Computed values

ordered Mg0.5Zn0.5Au [P4/mmm] | DFT-r2SCAN | computed band gap: 0.00 eV
KLiThTe3 [Cmcm] | DFT-HSE06 | computed band gap: 2.14 eV
CoMnSeO6 [C2/c] | r2SCAN+U | computed band gap: 0.31 eV
BaAg2SiTe2S2 [C2] | DFT-HSE06 | computed band gap: 1.18 eV